First-principles data

crystal & symmetry & system & method & compressive Cauchy stress at a compressive strain of 0.8% [GPa] & compressive Cauchy stress at a compressive strain of 2% [GPa] & compressive Cauchy stress at a compressive strain of 4% [GPa] & compressive Cauchy stress at a compressive strain of 6% [GPa] & compressive Cauchy stress at a compressive strain of 8% [GPa] & compressive Cauchy stress at a compressive strain of 10% [GPa] \\
\hline
SiC & F-43m & in compression along [100], other stresses relaxed & PBEsol & 2.49 & 6.11 & 11.7 & 16.7 & 21.2 & 25.1 \\